Calculated properties

When RuCrNbTa [P4mm, No. 99] is calculated with GGA-PBEsol, the K_0 is 252 GPa.
We ran SevenNet-0 (machine-learned potential) on Bi4GaAl3Cd4Te4 [R3m, No. 160] and found that its K_0 is 35 GPa.
We ran PET-MAD-S 1.6 (machine-learned potential) on ZnMgCa2N [P4/mmm, No. 123] and found that its K_0 is 54 GPa.
When PrSr2SbO6 [P21/c, No. 14] is calculated with SevenNet-l3i5 (machine-learned potential), the K_0 is 121 GPa.
When Al4Mo3Nb [I4mm, No. 107] is calculated with SevenNet-l3i5 (machine-learned potential), the K_0 is 157 GPa.
When Ti2CoIrAs2 [P-4m2] is calculated with HSE, the K_0 is 190 GPa.
We ran rev-vdW-DF2 on Sb4O2S2TeSe [Cm, No. 8] and found that its K_0 is 27 GPa.
When Ni2PtB [Cmcm, No. 63] is calculated with GGA-PBEsol, the K_0 is 254 GPa.
We ran PET-OMat-S (machine-learned potential) on Co4PdNi [Amm2] and found that its K_0 is 175 GPa.
When Ca3Pd2Ag7 [R-3m] is calculated with GGA-PBEsol, the K_0 is 83 GPa.
When GaNbO4 (gallium niobate) [Pnc2, No. 30] is calculated with GGA-PBEsol, the K_0 is 190 GPa.
We ran PET-OMat-S (machine-learned potential) on Pt4Pd4Co [Cm, No. 8] and found that its K_0 is 196 GPa.
When GaHg2V [P4/mmm, No. 123] is calculated with GGA-PBEsol, the K_0 is 117 GPa.
We ran r²SCAN on LuLiSeS [P1, No. 1] and found that its K_0 is 50 GPa.
We ran PET-OMat-S (machine-learned potential) on MnBaAs2O8 [C2/m, No. 12] (remark: not the ground state) and found that its K_0 is 56 GPa.
We ran MEAM (force field) on Ni2CoMn [P4/mmm, No. 123] and found that its K_0 is 182 GPa.
When Sc5GeSeS4 [C2/m, No. 12] is calculated with PET-OMAD-S (machine-learned potential), the K_0 is 76 GPa.
We ran GGA-PBEsol on Ag3Sr2BaO6 [C2/m, No. 12] (remark: doubtful: it relaxed to a cell whose proportions differ from the given one's by over 8%) and found that its K_0 is 102 GPa.
When Cu3PtCo3 [R3m, No. 160] is calculated with EAM (force field), the K_0 is 147 GPa.
We ran GGA-PBEsol on InAlGa2P3Sb [Pm] and found that its K_0 is 70 GPa.
We ran Stillinger-Weber (force field) on Hg7ZnSe2Te4S2 [P1, No. 1] and found that its K_0 is 51 GPa.
When Ba4S3O [P-43m, No. 215] is calculated with r²SCAN, the K_0 is 34 GPa.
When IrRhCoAl3 [P4mm] is calculated with GGA-PBEsol, the K_0 is 216 GPa.
We ran GGA-PBEsol on Ru6MoCr [P-6m2, No. 187] and found that its K_0 is 326 GPa.
We ran PET-OMat-S+D3(BJ) (machine-learned potential) on P8Se11S [P1, No. 1] (remark: doubtful: it relaxed to a cell whose proportions differ from the given one's by over 8%) and found that its K_0 is 19 GPa.
We ran PET-MAD-S 1.6 (machine-learned potential) on Al2GaB2P5 [Imm2, No. 44] and found that its K_0 is 104 GPa.
We ran GGA-PBEsol on Y2Sc2BiTe3 [Cmmm] and found that its K_0 is 66 GPa.
We ran HSE on CsRbMgFeH6 [P3m1] and found that its K_0 is 23 GPa.
When GaCu2AgSc4 [R-3m, No. 166] is calculated with GGA-PBEsol, the K_0 is 94 GPa.
When Pt2Ti2GeSi [R3m, No. 160] is calculated with PET-OMAD-S (machine-learned potential), the K_0 is 164 GPa.
We ran rVV10 on SnCdSCl2 [Cmcm, No. 63] and found that its K_0 is 36 GPa.
We ran GGA-PBEsol on SnGe3Se3Te [Cm, No. 8] and found that its K_0 is 46 GPa.